Simulation summary

WC gives CuAgRhTa in F$\bar{4}$3m, cubic a theoretical energy gap of 0.00 eV.
PET-OMat-S (machine-learned potential) predicts that ZnCd$_{3}$Se$_{4}$ in Amm2, orthorhombic (+1.2% shear strain between [010] and [100]) (remark: without LO-TO splitting) has a top zone-centre optical mode of 183 1/cm.